| crystal | space group | case | functional | result |
|---|---|---|---|---|
| MgBeSe₂ | I4̄2d, #122 | Li_Be | the study of a defect (r2SCAN, against HSE06's band edges, with one trapped carrier's self-interaction removed) | defect's formation energy in mid-gap, under the growth that favours it -0.03 eV |
| Pb₈Zr₅Ti₃O₂₄ | Pm, #6 | As_Ti | the study of a defect (r2SCAN, against HSE06's band edges) | defect's formation energy in mid-gap, under the growth that favours it 1.17 eV |
| keutschite (AgCu₂AsS₄) | - | Oᵢ | the study of a defect (r2SCAN, against HSE06's band edges) | defect's formation energy in mid-gap, under the growth that favours it 1.63 eV; interstitial's formation energy in mid-gap, from its element -0.14 eV |
| Cu₂ZnSiTe₂Se₂ | C2, #5 | Sc_Si | the study of a defect (r2SCAN, against HSE06's band edges) | defect's formation energy in mid-gap, under the growth that favours it 1.17 eV |